Simulation summary

- La4As2O3S6 [Iba2]: DFT (r2SCAN) (remark: signs depend on the cell's orientation) piezoelectric strain constant d15 6.6 pC/N, piezoelectric strain constant d24 0.8 pC/N, piezoelectric strain constant d31 0.0 pC/N, piezoelectric strain constant d32 2.2 pC/N, piezoelectric strain constant d33 -0.6 pC/N
- Zn2In2O5 [R3m, rhombohedral]: DFT (r2SCAN) (remark: signs depend on the cell's orientation) piezoelectric strain constant d15 -0.3 pC/N, piezoelectric strain constant d22 -1.7 pC/N, piezoelectric strain constant d31 -0.3 pC/N, piezoelectric strain constant d33 0.9 pC/N
- AgAl3As2Te2 [P-4m2, tetragonal]: r²SCAN+rVV10 and r²SCAN (remark: signs depend on the cell's orientation) piezoelectric strain constant d15 0.3 pC/N, piezoelectric strain constant d31 0.7 pC/N
- BaAu2SnSeS3 [P1]: r²SCAN+rVV10 and r²SCAN (remark: signs depend on the cell's orientation) piezoelectric strain constant d11 5.8 pC/N, piezoelectric strain constant d12 1.4 pC/N, piezoelectric strain constant d13 -6.0 pC/N, piezoelectric strain constant d14 2.4 pC/N, piezoelectric strain constant d15 2.3 pC/N, piezoelectric strain constant d16 1.6 pC/N